DFT results

compound	space group	method	computed E_g [eV]
eitelite Na2Mg(CO3)2	-	HSE06	6.58
Zn2(TeO3)Cl2	Pccn	HSE06	5.05
Y2N	R-3m	r2SCAN	0.00
Sr3AsCl3	Pm-3m	HSE06	2.48
La2MgTiO6	Pmma	HSE06	4.50
KTlF2	P4/mmm	HSE06	3.71
Rb2YF5	Cmcm	r2SCAN	7.11
OsSi4P4	P1	HSE06	2.10
YB3O6	P1	HSE06	6.97
CsAl(CO3)2	R-3m	HSE06	5.30
Li3Cu6Cl5	P4/mmm	optB86b-vdW	0.00
Ba2NF	P-3m1	HSE06	2.48
NbVO5	Cmcm	HSE06	2.38
NaTh2N3	Immm	HSE06	1.92
Cs2U2O7	C2/m	HSE06	3.52
CsSrF3	I4/mcm	HSE06	8.55